First-principles data

| formula | space group | case | method | remark | result |
|---|---|---|---|---|---|
| FeTi2S4 | C2/m | (001) surface, 15.0 Å film | LDA | doubtful | mean density of states in a window of roughly ±0.2 eV centred on EF 0.482 states/eV per atom |
| TiCrP | P-62m | (10-10) surface, 11.0 Å film | PBEsol | doubtful | mean density of states in a window of roughly ±0.2 eV centred on EF 0.780 states/eV per atom |
| BeFeNiSi | - | (110)-oriented slab, ≈8-Å-thick layer | WC | doubtful: a missing or small moment may come from starting with too little spin, or none | mean density of states in a window of roughly ±0.2 eV centred on EF 0.687 states/eV per atom |
| tetragonal LaC2 | I4/mmm | (110) surface, 11.0 Å film | optB88-vdW | - | mean density of states in a window of roughly ±0.2 eV centred on EF 0.358 states/eV per atom |
| Co4Pd3 | - | (100)-oriented slab, t_film ≈ 10 Å, surface ∥ parent {211}_cubic | LDA | - | mean density of states in a window of roughly ±0.2 eV centred on EF 1.098 states/eV per atom; spin polarization P close to the Fermi level -70.38 %; maximum spin magnetic moment on a single atom 1.856 μ_B |
| orthorhombic PtPd5Si3 | No. 38 | (010) surface, 5.6 Å thick film | PBE | doubtful: the k-mesh, or the interpolation on it, may be too coarse | mean density of states in a window of roughly ±0.2 eV centred on EF 0.295 states/eV per atom |
| cubic Ni2CuZn | No. 225 | (110) surface, 8.1 Å thick film | PBEsol | doubtful | mean density of states in a window of roughly ±0.2 eV centred on EF 0.618 states/eV per atom |
| anti-CdI2-type dititanium oxide | No. 164 | (10-10) surface, 7.7 Å thick film | PBE | - | mean density of states in a window of roughly ±0.2 eV centred on EF 1.420 states/eV per atom |
| cubic Cs2TaCl6 | No. 225 | (111) surface, 18.4 Å thick film | r2SCAN | - | mean density of states in a window of roughly ±0.2 eV centred on EF 1.036 states/eV per atom |
| HfMoN2 | P-6m2 | (11-20) surface, 8.9 Å film | PBEsol | - | mean density of states in a window of roughly ±0.2 eV centred on EF 0.616 states/eV per atom |
| orthorhombic copper germanium selenide | - | - | PBE | - | mean density of states in a window of roughly ±0.2 eV centred on EF 0.173 states/eV per atom |
| antimony | - | (0001)-oriented slab, ~15 Å thick, outermost Sb replaced by Ge | PBEsol | - | mean density of states in a window of roughly ±0.2 eV centred on EF 0.537 states/eV per atom |
| FeB-type zirconium monogermanide | - | (100) surface, 7.0 Å thick film | PBEsol | - | mean density of states in a window of roughly ±0.2 eV centred on EF 0.532 states/eV per atom |
| trigonal NbNBr | No. 156 | isolated sheet, number of layers: 3 | PBEsol | - | mean density of states in a window of roughly ±0.2 eV centred on EF 1.129 states/eV per atom |
| Sr2AuC | - | (001)-oriented slab, ~10 Å thick, outermost Au replaced by As | PBEsol | - | mean density of states in a window of roughly ±0.2 eV centred on EF 0.946 states/eV per atom |
| NiCu2 | Immm | (100) surface, 6.2 Å film | PBEsol | - | mean density of states in a window of roughly ±0.2 eV centred on EF 0.789 states/eV per atom |
| hexagonal TaPbS2 | No. 194 | (11-20) surface, 5.1 Å thick film | PBE | doubtful | mean density of states in a window of roughly ±0.2 eV centred on EF 0.453 states/eV per atom |
| tetragonal CsMn2P2 | No. 139 | (101) surface, 10.9 Å thick film | LDA | - | mean density of states in a window of roughly ±0.2 eV centred on EF 0.664 states/eV per atom; spin polarization P close to the Fermi level -39.49 %; maximum spin magnetic moment on a single atom 2.921 μ_B |
| tetragonal ZrTi2N2O | No. 107 | - | r2SCAN | - | mean density of states in a window of roughly ±0.2 eV centred on EF 0.486 states/eV per atom |
| aluminum | - | (110) surface, 12.8 Å thick film | PBE | doubtful | mean density of states in a window of roughly ±0.2 eV centred on EF 0.432 states/eV per atom |
| ruthenium metal | - | (001)-oriented slab, ≈10-Å-thick layer | PBE | - | mean density of states in a window of roughly ±0.2 eV centred on EF 1.543 states/eV per atom |
| Nb2AsP | Imm2 | (010) surface, 6.8 Å film | revPBE | - | mean density of states in a window of roughly ±0.2 eV centred on EF 0.641 states/eV per atom |
| Co2PBr | P-6m2 | (11-20) surface, 6.4 Å film | LDA | - | mean density of states in a window of roughly ±0.2 eV centred on EF 0.937 states/eV per atom |
| hexagonal HfNbC2 | No. 187 | (11-20) surface, 9.6 Å thick film | LDA | - | mean density of states in a window of roughly ±0.2 eV centred on EF 0.617 states/eV per atom |